Computed values

When Cd2ZnS2Te (P3m1) is calculated with Stillinger-Weber (force field), the bulk modulus B0 is 68 GPa. When neutral antisite Fe on the Mg sublattice in tetragonal MgRuFeP2 (I-4m2, No. 119) (supercell size: 25 atoms) is calculated with DFT (LDA), the mean density of states in a window of roughly ±0.4 eV centred on EF is 0.609 states/eV per atom, the spin polarisation of the electronic states near the Fermi level is -10.74 %, the cell spin magnetic moment is 3.841 μB and the largest atomic spin magnetic moment is 3.113 μB. We ran HSE03 on Pd substituting for Pt (4-fold site) in Ca2Pt3AlSi4 (C222) (1 in 9) and found that its mean density of states in a window of roughly ±0.4 eV centred on EF is 0.300 states/eV per atom. When tetragonal ScAuAg (P4/mmm, No. 123) is calculated with hybrid DFT (HSE06) (remark: doubtful: it includes the strain energy of another functional's geometry), the ΔHf is -0.61 eV atom⁻¹. When Sc substituting for Sr in SrYGa4 (I-4m2) (1 in 5) is calculated with DFT (r2SCAN), the mean density of states in a window of roughly ±0.4 eV centred on EF is 0.471 states/eV per atom. When tetragonal WPd5Cu4 (101) (P4/mmm, No. 123) (11.0 Å slab) is calculated with EAM (force field), the E_surf is 1.82 J/m^2. When La2Ag2O5 (C2/m) is calculated with DFT (r2SCAN), the ΔHf is -2.17 eV atom⁻¹. When the (010) surface of Ca3Zn2Si4 (C2/m) (6.1 Å film) is calculated with r2SCAN+rVV10 (remark: doubtful: the cell's symmetry or starting geometry may have kept it from a lower structure), the mean density of states in a window of roughly ±0.2 eV centred on EF is 0.391 states/eV per atom. We ran DFT (PBEsol) on rhombohedral AuIn4Sb (R-3m, No. 166) and found that its ΔHf is -0.08 eV atom⁻¹. When the (010) surface of CdZnS2 (Pmc21) (13.8 Å film) is calculated with BEEF-vdW, the IP is 6.13 eV. We ran SOGGA on In-site Cd in hexagonal Zr5InPb3 (P6_3/mcm, No. 193) (site fraction 1/4) and found that its substitutional energy is 0.40 eV. We ran HSE12s on PtZn (Pmmn) and found that its mean density of states in a window of roughly ±0.4 eV centred on EF is 0.259 states/eV per atom. When neutral interstitial H in trigonal Ba3Hf2MnO9 (P-3m1, No. 164) (supercell size: 30 atoms) is calculated with OFR2, the calculated HOMO-LUMO energy gap ΔEHL is 0.399 eV. When the (001) surface of Ca3FeN3 (Cmcm) (7.4 Å film) is calculated with DFT (r2SCAN), the largest atomic spin magnetic moment is 2.388 μB. We ran SevenNet-0 (machine-learned potential) on neutral interstitial Li in trigonal GeSi3 (P31m, No. 157) (Si-rich limit, 72-atom supercell) and found that its formation energy E_f is -0.31 eV. We ran HSE06+D3(BJ) on trigonal Pt5SSe9 (P3m1, No. 156) (remark: doubtful) and found that its mean density of states in a window of roughly ±0.4 eV centred on EF is 0.134 states/eV per atom.